Computed values

When Ca on Al's site next to Ge on Al's site in alpha-Al2O3 (space group R-3c) (charge -1, spin 1/2, about C3 symmetry, nucleus: Al with 6 O at 1.84 to 1.99 Å, 3.51 Å from the atom with the most spin, mean of 3 alike) is calculated with PBEsol on HSE06 geometries (remark: this charge is never the stable one), the ²⁷Al CQ is 2.82 MHz and the ∫(ρ↑ − ρ↓) dV over the atom's Voronoi cell is 0.003 electrons.